Computed values

- corundum (Al2O3), Ta atom occupying an Al lattice site, charge 0, spin 1, about C3 symmetry, nucleus: Al with 6 O at 1.84 to 1.97 Å, 2.85 Å from the atom with the most spin, mean of 3 alike: DD-PBE0 on HSE06 geometries (remark: the isotropic part lacks core polarization) a_iso(²⁷Al) 0.85 MHz, ²⁷Al dipolar hyperfine coupling b (A∥ = a_iso + 2b) 0.69 MHz
- wurtzite AlN, Sc atom occupying an Al lattice site complexed with a Ca atom occupying an Al lattice site, charge 0, spin 1/2, about C1 symmetry, nucleus: Al with 4 N at 1.85 to 1.90 Å, 1.9 Å from the atom with the most spin: r2SCAN on HSE06 geometries (remark: the isotropic part lacks core polarization) a_iso(²⁷Al) -26.7 MHz, ²⁷Al dipolar hyperfine coupling b (A∥ = a_iso + 2b) 0.59 MHz